| compound | symmetry | system | functional | remark | result |
|---|---|---|---|---|---|
| amorphous In-Zn oxide (In:Zn = 1:2) | - | O atom (bonded to 1 In and 3 Zn; 3.37 Å from the defect) at an O vacancy holding two H (charge +2; as one H on metal and a hydroxyl; the missing O was bonded to 2 In and 2 Zn; nearest metals In at 2.1 Å, Zn at 2.1 Å, Zn at 2.4 Å, In at 2.8 Å and Zn at 3.0 Å) | LAK on r2SCAN geometries | such values missed their lab check; a learned potential made the glass | ¹⁷O quadrupolar coupling constant C_Q 3.07 MHz |
| amorphous ternary oxide containing indium and zinc in a mole ratio of 1 to 3 | - | O atom (bonded to 1 In and 3 Zn at 1.97 to 2.20 Å), pristine, quenched model 6 | LAK on r2SCAN geometries | such values missed their lab check; a learned potential made the glass | ¹⁷O quadrupolar coupling constant C_Q -2.26 MHz |
| zinc blende SiGe | #216 | silver substitutional on silicon, an ordered alloy, charge 0, spin 1/2, about Cs symmetry, nucleus: Ag with 4 Ge at 2.47 to 2.54 Å, part of the defect, 2.53 Å from the atom with the most spin | DD-PBE0 on HSE06 geometries | transition-metal guests' couplings missed their lab check; not the lowest state that a search found; not HSE06's ground state; may be spin-contaminated; sensitive to the k-mesh; rough, as it's sensitive to the k-mesh | a_iso(¹⁰⁷Ag) 12.5 MHz; b(¹⁰⁷Ag) (A∥ = a + 2b) 20.2 MHz |
| surface reaction Al(CH3)F2_ads → AlF2_ads + CH3_ads over Pt(111) | - | - | harmonic transition-state theory on rev-vdW-DF2 | this method missed its lab check on barriers; a bond is so stretched that an adsorbate may be little more than its pieces | log10 k_fwd (s⁻¹) at 200 °C 12.0; log10 k_fwd (s⁻¹) at 300 °C 12.1; log10 k_fwd (s⁻¹) at 400 °C 12.2 |